First-principles data

## Al2HgSeTe3 in #1, neutral Al vacancy (V(Al)) (site 1 of 2), 35-atom cell
revTPSS results
remark: doubtful
calculated largest gap near E_F: 0.349 eV

## Mg2SiSe4 in #227
DFT-PBEsol results
atomic volume: 22 A^3/atom

## Pt5NiGe3 in Amm2, (010) surface, 17.3 Å film
DFT-HSE06 results
calculated bandgap: 0.0 eV

## MnPbMg2O6 in #146
DD-r2SCANH results
calculated largest gap near E_F: 2.873 eV
calculated gap between the highest occupied and lowest unoccupied levels: 2.873 eV
maximum local spin moment: 2.771 μ_B

## Al2B4SbPAs4 in #8
DFT-PBEsol results
E_f: 0.0 eV/atom

## TaTiMg in #129, Sc atom occupying a Ta lattice site (Sc(Ta)), 1 in 8
DFT-HSE06 results
substitution energy E_sub: 0.7 eV

## In2ZrSe3 in P21/m, S substituting for Se (3-fold site), 1 in 12
rVV10 results
substitution energy E_sub: -0.6 eV

## IrFe8 in #12
DFT-r2SCAN results
electronic density of states near the Fermi level (within about 0.4 eV): 0.621 states/eV per atom
spin polarisation of the electronic states near the Fermi level: -27.56 %
maximum local spin moment: 2.710 μ_B

## FeCaBa2O6 in #225, neutral Ca-on-Ba antisite defect (Ca(Ba)), 30-atom cell
DFT-r2SCAN results
electronic density of states near the Fermi level (within about 0.4 eV): 0.378 states/eV per atom
spin polarisation of the electronic states near the Fermi level: -88.12 %
net μ_spin per cell: 12 μ_B
maximum local spin moment: 2.407 μ_B

## Pt2BaAs2 in #139, (100) surface, 4.5 Å film
r2SCAN+SOC results
electronic density of states near the Fermi level (within about 0.2 eV): 0.775 states/eV per atom

## In2S3 in #167, Ir atom occupying an In lattice site (Ir(In)), 1 in 12
BLYP results
remark: doubtful: it includes the strain energy of another functional's geometry
substitution energy E_sub: 0.8 eV

## Co6Ir in #187, Fe atom occupying an Ir lattice site (Fe(Ir)), 16.7% Fe
DFT-r2SCAN results
electronic density of states near the Fermi level (within about 0.4 eV): 0.854 states/eV per atom
spin polarisation of the electronic states near the Fermi level: -58.59 %
maximum local spin moment: 2.861 μ_B